{"compound": "intermetallic ZrNi5", "space_group": "Cmmm", "method": "MACE-MPA-0 (machine-learned potential)", "remark": "without LO-TO splitting", "highest Γ-point phonon frequency [cm-1]": 243}